{"compound": "NaLaSn2O6", "space_group": "P4/mmm, No. 123", "method": "SevenNet-l3i5+D3(BJ) (machine-learned potential)", "elastic constant C44 [GPa]": 61.58, "Poisson's ratio (Hill average)": 0.289, "longitudinal speed of sound in a polycrystal [km/s]": 6.500, "transverse speed of sound in a polycrystal [km/s]": 3.543, "elastic Debye temperature [K]": 495.7}